First-principles data

At the optB86b-vdW level, neutral antisite germanium on the arsenic sublattice (Ge_As) (8-fold site) in Hf₂GeAs₃ (P4̄m2) (24-atom cell, from the pure elements) (remark: doubtful: it includes the strain energy of another functional's geometry) shows a defect formation energy of 0.27 eV.
According to r2SCAN+rVV10, a rhodium dopant on a gallium site (Rh_Ga) in wurtzite gallium mononitride (1 in 18) has a ΔE_sub of 5.01 eV.
At the HSE06 level, CaMgZn₂Al (I4̄m2) shows an average DOS within approximately ±0.4 eV of the Fermi level of 0.404 states/eV per atom.
According to HSE12, the (001) surface of NbPtSi (Pnma) (14.7 Å film) has a WF of 4.61 eV.
According to r²SCAN, a neutral magnesium vacancy (V_Mg) (next to 3 Se and 1 Te) in Mg₂Hg₄Se₃Te₃ (P1) (36-atom cell) has an average outward breathing displacement of the defect's nearest neighbours of -0.144 Å and a largest atomic shift in the host crystal of 0.321 Å.
According to r²SCAN, a palladium dopant on a nickel site (Pd_Ni) (site 2 of 4) in IrCo₅Ni₄ (P3m1) (25% Pd) has an average DOS within approximately ±0.4 eV of the Fermi level of 0.874 states/eV per atom, a spin polarisation in the vicinity of the Fermi level of -56.45 %, a net μ_spin per cell of 12.38 μ_B and a maximum site-projected spin moment of 2.132 μ_B.
According to r2SCAN+D3(BJ), Nb₃Te₂ (I4/mmm) has an average DOS within approximately ±0.4 eV of the Fermi level of 0.515 states/eV per atom.
According to PET-OMat-S (machine-learned potential), a neutral magnesium vacancy (V_Mg) (next to 1 S and 3 Se) in Mg₃Zn₄S₂Se₅ (R3m) (42-atom cell, from the pure elements) has a defect formation energy of 4.35 eV.
According to WC, an iodine dopant on a sulfur site (I_S) in AlPSSe₃ (P1) (1 in 8) has a net μ_spin per cell of 1 μ_B and a maximum site-projected spin moment of 0.170 μ_B.
At the GGA-PBEsol level, the (001) surface of Co₄GaSe₈ (F4̄3m) (5.0 Å film) shows a surface energy of 0.32 J/m2.
According to HSE06+D3, a neutral S-on-Se antisite (site 4 of 8) in TiSn4S2Se8 (P3m1) (45-atom cell) has a computed max. energy gap near EF of 0.788 eV and a computed HOMO-LUMO energy gap ΔEHL of 0.788 eV.
At the HSE06 level, an arsenic dopant on an oxygen site (As_O) (4-fold site) in fergusonite lutetium orthoniobate (1 in 16) shows a lattice parameter along the a axis of 7.408 Å, a b of 11.52 Å, a c of 5.158 Å, an average distance from the dopant atom to the nearest neighboring atom of 2.528 Å and an atomic volume change ΔΩ/Ω0 of 11.21 %.
At the vdW-DF3-opt2 level, the (110) surface of Ta2CN (Cmc21) (12.4 Å film) shows a WF of 3.40 eV.
According to PET-OMat-S (machine-learned potential), FeMoCo16 (C2/m) has a bulk modulus B of 178 GPa.
According to r2SCAN+SOC, the (100) surface of Hf₂PtAu (P2₁/m) (10.2 Å film) (remark: doubtful) has an average DOS within approximately ±0.2 eV of the Fermi level of 0.549 states/eV per atom.
At the rVV10 level, the (001) surface of CrAl₁₂ (Im3̄) (7.5 Å film) shows a magnetization M of 0.08 Bohr magnetons per atom.
According to r2SCAN+D3(BJ), TiSn₂S₄Te₂ (Cm) has a bulk modulus B of 26 GPa.
According to r²SCAN, Y₂Ir₃Zn (R3̄m) has a lattice parameter along the a axis of 5.496 Å and a c of 12.19 Å.
At the SCAN+rVV10 level, a phosphorus dopant on a silicon site (P_Si) in rutile-type silicon(IV) oxide (1 in 8) shows a net μ_spin per cell of 0.998 μ_B and a maximum site-projected spin moment of 0.361 μ_B.
At the HSE06 level, the (112̄0) surface of Rh₃NiGa₂ (P3̄m1) (6.3 Å film) shows a spin polarisation in the vicinity of the Fermi level of -22.85 % and a maximum site-projected spin moment of 1.374 μ_B.
At the r²SCAN level, Hf3Ti2TaN6 (C2/m) shows a formation energy of -1.75 eV/atom.
According to r2SCAN+D3(BJ)-ATM, the (010) surface of TiAl (titanium monoaluminide) (Pmma) (17.4 Å film) has a surface energy of 1.86 J/m2.
At the GGA-PBEsol level, the (100) surface of VPt₂Pd₆ (Fmmm) (5.8 Å film) shows an average DOS within approximately ±0.2 eV of the Fermi level of 1.128 states/eV per atom.
At the r2SCAN+rVV10 level, a tellurium dopant on a bromine site (Te_Br) in a sheet of YFBr₂ (1 in 18) shows a computed HOMO-LUMO energy gap ΔEHL of 1.270 eV.
At the LDA level, a (100) film of FeIr2Rh (about 8 Å thick ({110} on the underlying tetragonal axes)) shows a WF of 5.20 eV.
According to HSE06, neutral antisite selenium on the lead sublattice (Se_Pb) in a sheet of PbSnSe₂ (36-atom cell, from the pure elements) (remark: doubtful: it includes the strain energy of another functional's geometry) has a defect formation energy of 1.56 eV.
At the LDA level, a sheet of CoAlCl6 shows a VBM depth below vacuum of 7.00 eV.
At the r²SCAN level, the (100) surface of SmCu₂Sn₂ (P4/nmm) (4.4 Å film) shows a WF of 4.20 eV.
According to r2SCAN+rVV10+SOC, the (112̄0) surface of Pt₃Pd₂Zn₄ (P3̄m1) (8.5 Å film) has a WF of 4.98 eV.
According to SevenNet-l3i5 (machine-learned potential), V₂CoPd (P4/mmm) has a cell volume per atom of 12.9 Å^3/atom.
At the r²SCAN level, Rb₂CaZn₂S₄ (C2/m) shows a computed band gap of 2.92 eV.
At the r²SCAN level, a neutral oxygen vacancy (V_O) (site 2 of 4) in SrNb₇O₉ (P4/mmm) (34-atom cell, from the pure elements) shows a defect formation energy of 6.45 eV.